{"compound": "SrCu5Au7", "space_group": "Imm2", "method": "r²SCAN", "DOS at the Fermi level [per eV per atom]": 0.26}
{"compound": "tetragonal HfNbSnTi", "space_group": "P4mm, no. 99", "method": "r²SCAN", "modulus of rigidity [GPa]": 54.3, "E-modulus [GPa]": 143, "Poisson ratio": 0.31, "volumetric mass density [g/cc]": 9.32, "bulk modulus B [GPa]": 126, "AU": 0.75}
{"compound": "tetragonal CCaInLa2", "space_group": "P4/mmm, no. 123", "method": "r²SCAN", "volume-normalised absorption cross-section of a small spherical particle in water over 400–700 nm [μm²/μm³]": 19, "volume-normalised absorption cross-section of a small spherical particle in water over 700–1350 nm [μm²/μm³]": 8.8}
{"compound": "tetragonal GdNaTe4", "space_group": "P4/nbm, no. 125", "method": "r²SCAN+rVV10 shifted to the HSE06 gap", "calculated E_onset − Eg [eV]": 0.94, "optical absorption edge at 10 μm⁻¹ (direct transitions only) [eV]": 1.82, "coefficient of direct absorption for 589 nm light [per μm]": 26, "ideal PCE at 0.5 μm absorber thickness (direct transitions only) [%]": 10.4}
{"compound": "triclinic HfNbZr3", "space_group": "P-1, no. 2", "method": "r²SCAN", "modulus of the niobium nuclear quadrupole coupling e²Qq/h [MHz]": 37.3, "highest zero-field quadrupole resonance frequency of the Nb nuclei [MHz]": 5.92}
{"compound": "orthorhombic AuP3Pr2", "space_group": "Pnma, no. 62", "method": "r²SCAN", "C11 [GPa]": 135, "C12 [GPa]": 55.1, "C13 [GPa]": 67.0, "C22 [GPa]": 152, "C23 [GPa]": 42.1, "C33 [GPa]": 103}
{"compound": "tetragonal Cl3CsTl", "space_group": "I4/m, no. 87", "method": "r²SCAN+rVV10", "E_form [eV atom⁻¹]": -1.6}
{"compound": "NdOsH5", "space_group": "Cmcm", "method": "r²SCAN", "V/N [Å^3/atom]": 9}
{"compound": "orthorhombic AgCaCl4Li", "space_group": "Imma, no. 74", "method": "r²SCAN", "V/N [Å^3/atom]": 24}
{"compound": "tetragonal RuTa5", "space_group": "P4/mmm, no. 123", "method": "r²SCAN", "electric field gradient (EFG) Vzz at ruthenium nuclei [×10²¹ V/m²]": -7.75, "Ru quadrupolar asymmetry parameter ηQ": 0.00, "modulus of the ruthenium nuclear quadrupole coupling e²Qq/h [MHz]": 86.1, "highest zero-field quadrupole resonance frequency of the Ru nuclei [MHz]": 25.8}
{"compound": "monoclinic Cs2I4Sr", "space_group": "C2/m, no. 12", "method": "r²SCAN+rVV10 shifted to the HSE06 gap", "static refractive index n(0)": 1.82, "high-frequency dielectric constant": 3.33, "index of refraction n for 589 nm light": 1.87, "long-wavelength Δn": 0.020, "refractive-index anisotropy at 589 nm": 0.022, "constringence": 26}
{"compound": "trigonal F6InMoZn", "space_group": "P312, no. 149", "method": "r²SCAN+U", "magnetization M [μB/atom]": 0.3}
{"compound": "tetragonal Ga4GeLa2Pd3", "space_group": "P-4m2, no. 115", "method": "r²SCAN", "unscreened plasma frequency [eV]": 4.00, "root mean square (RMS) electron velocity on the Fermi surface [×10⁵ m/s]": 4.64, "ρλ [×10⁻¹⁶ Ω m²]": 15.5, "minimum plasma frequency [eV]": 2.23, "ħω_p (max) [eV]": 4.64, "resistivity–mean free path product along the best axis [×10⁻¹⁶ Ω m²]": 11.8}
{"compound": "tetragonal CePS4", "space_group": "I41/acd, no. 142", "method": "r²SCAN", "E_hull [meV atom⁻¹]": 0.0, "cohesive energy [eV atom⁻¹]": 4.47, "volumetric mass density [g/cc]": 3.35}
{"compound": "monoclinic CuH3LiNa", "space_group": "P21/m, no. 11", "method": "HSE", "calculated lowest direct bandgap [eV]": 3.70, "calculated SOC-corrected band gap [eV]": 3.19}
{"compound": "tetragonal As2BaGe2", "space_group": "P42mc, no. 105", "method": "r²SCAN+rVV10", "me* [m_0]": 0.32}
{"compound": "monoclinic La4N2O3", "space_group": "C2/m, no. 12", "method": "r²SCAN", "bulk modulus B0 [GPa]": 92}
{"compound": "PdSn2", "space_group": "I41/acd", "method": "r²SCAN", "minimum Pd–Sn interatomic distance [Å]": 2.83}
{"compound": "Li2PbGeTe4", "space_group": "Cm", "method": "HSE", "calculated lowest direct bandgap [eV]": 1.14, "calculated SOC-corrected band gap [eV]": 0.94, "calculated SOC-corrected minimum direct gap [eV]": 1.08}
{"compound": "ScNi6Ge4", "space_group": "P-6m2", "method": "r²SCAN", "unscreened Drude plasma energy [eV]": 2.90, "minimum unscreened ħω_p over polarizations [eV]": 2.77, "lowest-energy plasmon [eV]": 18.20, "solar absorptivity of the opaque material [%]": 46, "visible light transmission (VLT) through a 10 nm film [%]": 27, "width of the photon-energy range with hyperbolic dispersion [eV]": 0.00}
{"compound": "orthorhombic CoHf3Zr", "space_group": "Cmmm, no. 65", "method": "r²SCAN", "(ρλ)_max (worst transport axis) [×10⁻¹⁶ Ω m²]": 27.5}
{"compound": "Au4Zn3Al", "space_group": "I4/mmm", "method": "r²SCAN", "E_form [eV atom⁻¹]": -0.2}
{"compound": "monoclinic AlCo4Fe", "space_group": "C2/m, no. 12", "method": "r²SCAN", "slope of ln(magnetic moment) vs. ln(volume)": 0.50, "bulk modulus B [GPa]": 181}
{"compound": "tetragonal AlGa12Y3", "space_group": "P4/mmm, no. 123", "method": "r²SCAN", "E_form [eV atom⁻¹]": -0.4}
{"compound": "YbSiO3", "space_group": "Pm-3m", "method": "r²SCAN", "volume-normalised absorption cross-section of a small spherical particle in water over 400–700 nm [μm²/μm³]": 4.0, "volume-normalised absorption cross-section of a small spherical particle in water over 700–1350 nm [μm²/μm³]": 1.6}
{"compound": "tetragonal AgHfY2", "space_group": "P4/mmm, no. 123", "method": "r²SCAN", "remark": "metallic, and in good metals electrons carry most of the heat", "K/μ": 2.05, "longitudinal speed of sound [km/s]": 3.84, "shear wave velocity [km/s]": 2.09, "average elastic wave velocity vm [km/s]": 2.33, "characteristic Debye temperature Θ [K]": 236, "minimum lattice contribution to the thermal conductivity [W m⁻¹ K⁻¹]": 0.52}
{"compound": "thortveitite-type As2Cu2O7", "method": "r²SCAN", "electric field gradient (EFG) Vzz at copper nuclei [×10²¹ V/m²]": -15.2, "Cu quadrupolar asymmetry parameter ηQ": 0.01, "modulus of the copper nuclear quadrupole coupling e²Qq/h [MHz]": 81.0, "highest zero-field quadrupole resonance frequency of the Cu nuclei [MHz]": 40.5, "electric field gradient (EFG) Vzz at arsenic nuclei [×10²¹ V/m²]": 14.4, "As quadrupolar asymmetry parameter ηQ": 0.31}
{"compound": "orthorhombic AgSnZr", "space_group": "Pnma, no. 62", "method": "r²SCAN", "minimum Ag–Sn interatomic distance [Å]": 2.71, "minimum Zr–Sn interatomic distance [Å]": 3.04}
{"compound": "rhombohedral InY2Zn16", "space_group": "R3m, no. 160", "method": "r²SCAN", "(ρλ)_max (worst transport axis) [×10⁻¹⁶ Ω m²]": 22.5}
{"compound": "tetragonal Fe2GaSi", "space_group": "P4/mmm, no. 123", "method": "r²SCAN", "(ρλ)_max (worst transport axis) [×10⁻¹⁶ Ω m²]": 9.94, "transport spin polarisation [%]": -8}
{"compound": "monoclinic Pa2ScTe6Tl3", "space_group": "C2/m, no. 12", "method": "r²SCAN+rVV10", "Sc-site μ_spin magnitude (incl. SOC) [Bohr magnetons]": 0.27, "Pa-site μ_spin magnitude (incl. SOC) [Bohr magnetons]": 1.25, "total spin magnetic moment with spin-orbit coupling [μB per formula unit]": 3.81}
{"compound": "monoclinic Br5HNp", "space_group": "C2/c, no. 15", "method": "HSE", "calculated lowest direct bandgap [eV]": 2.52}